Calculated properties

| formula | space group | case | method | computed minimum direct energy gap [eV] |
|---|---|---|---|---|
| In5S7 (1 1 0) | C2/m | 7.2 Å film | DFT-HSE06 | 0.353 |